CrNi5Rh6 (Cmmm) was studied in DFT (r2SCAN), where its mean Bader atomic volume of chromium equals 9.5 Å³, its mean Bader atomic volume of nickel equals 10.6 Å³ and its mean Bader atomic volume of rhodium equals 14.7 Å³.
Within r2SCAN+rVV10, tetragonal Tl₄InSbCl₁₂ (P4/mmm) is found to have a mean Bader atomic volume of thallium of 30.5 Å³, a mean Bader atomic volume of indium of 13.0 Å³, a mean Bader atomic volume of antimony of 12.1 Å³ and a mean Bader atomic volume of chlorine of 28.2 Å³.
Within DFT (r2SCAN), orthorhombic Sr₃Cu₄Sb₄ (Immm) is found to have a mean Bader atomic volume of strontium of 18.8 Å³, a mean Bader atomic volume of copper of 16.9 Å³ and a mean Bader atomic volume of antimony of 33.1 Å³.
trigonal FrBiCdCl₆ (P312) was studied in r2SCAN+rVV10, where its mean Bader atomic volume of francium equals 44.4 Å³, its mean Bader atomic volume of bismuth equals 20.4 Å³, its mean Bader atomic volume of cadmium equals 15.9 Å³ and its mean Bader atomic volume of chlorine equals 34.3 Å³.
trigonal Ta₃SBr₄Cl₃ (P3m1) was studied in r2SCAN+rVV10, where its mean Bader atomic volume of tantalum equals 13.5 Å³, its mean Bader atomic volume of sulfur equals 24.6 Å³, its mean Bader atomic volume of bromine equals 29.9 Å³ and its mean Bader atomic volume of chlorine equals 25.7 Å³.
Ca2Ag4Ga3Sn (P-4m2) was studied in DFT (r2SCAN), where its mean Bader atomic volume of calcium equals 15.3 Å³, its mean Bader atomic volume of silver equals 24.3 Å³, its mean Bader atomic volume of gallium equals 20.4 Å³ and its mean Bader atomic volume of tin equals 26.2 Å³.
monoclinic BaTeO₃ (P2₁/c) was studied in r2SCAN+rVV10, where its mean Bader atomic volume of barium equals 23.9 Å³, its mean Bader atomic volume of tellurium equals 18.6 Å³ and its mean Bader atomic volume of oxygen equals 15.5 Å³.
Sr2Bi2O5 (P21/c) was studied in DFT (r2SCAN), where its mean Bader atomic volume of strontium equals 17.2 Å³, its mean Bader atomic volume of bismuth equals 20.9 Å³ and its mean Bader atomic volume of oxygen equals 15.7 Å³.
Within DFT (r2SCAN), tetragonal Mg₅Zn₄Ga (P4/mmm) is found to have a mean Bader atomic volume of magnesium of 6.4 Å³, a mean Bader atomic volume of zinc of 28.4 Å³ and a mean Bader atomic volume of gallium of 30.4 Å³.
KGaHfCl6 (P-31c) was studied in r2SCAN+rVV10, where its mean Bader atomic volume of potassium equals 21.4 Å³, its mean Bader atomic volume of gallium equals 25.2 Å³, its mean Bader atomic volume of hafnium equals 11.5 Å³ and its mean Bader atomic volume of chlorine equals 33.3 Å³.
Within DFT (r2SCAN), rhombohedral Li₄Sn₃S₈ (R-3m) is found to have a mean Bader atomic volume of lithium of 3.8 Å³, a mean Bader atomic volume of tin of 14.3 Å³ and a mean Bader atomic volume of sulfur of 30.8 Å³.
tetragonal Nd₂Ni₂In (P4/mbm) was studied in DFT (r2SCAN), where its mean Bader atomic volume of neodymium equals 20.4 Å³, its mean Bader atomic volume of nickel equals 19.5 Å³ and its mean Bader atomic volume of indium equals 27.7 Å³.
NaTlP2O6 (C2/c) was studied in DFT (r2SCAN), where its mean Bader atomic volume of sodium equals 10.0 Å³, its mean Bader atomic volume of thallium equals 27.3 Å³, its mean Bader atomic volume of phosphorus equals 3.1 Å³ and its mean Bader atomic volume of oxygen equals 17.4 Å³.
TiNbCAs (P-6m2) was studied in DFT (r2SCAN), where its mean Bader atomic volume of titanium equals 8.9 Å³, its mean Bader atomic volume of niobium equals 12.6 Å³, its mean Bader atomic volume of carbon equals 12.9 Å³ and its mean Bader atomic volume of arsenic equals 20.6 Å³.
Within DFT (r2SCAN), Hf3Co4Si4 (Immm) is found to have a mean Bader atomic volume of hafnium of 12.9 Å³, a mean Bader atomic volume of cobalt of 12.8 Å³ and a mean Bader atomic volume of silicon of 15.2 Å³.
hexagonal TiVB₄ (P6/mmm) was studied in DFT (r2SCAN), where its mean Bader atomic volume of titanium equals 8.2 Å³, its mean Bader atomic volume of vanadium equals 8.1 Å³ and its mean Bader atomic volume of boron equals 8.1 Å³.